- bulk polar orthorhombic (Pca21) ZrO2: LDA on r²SCAN+rVV10 geometries (remark: not checked against measurements) energy relative to the bulk monoclinic (P21/c) phase 40.1 meV per cation